LAK on r2SCAN geometries run on a-InGaZnO4 (low density, 4.75 g/cc), O atom (bonded to 3 In and 1 Ga at 1.92 to 2.41 Å), defect-free, melt-quenched sample 5 (remark: such values missed their lab check; a learned potential made the glass) finished: ¹⁷O NMR quadrupolar coupling parameter C_Q = -2.76 MHz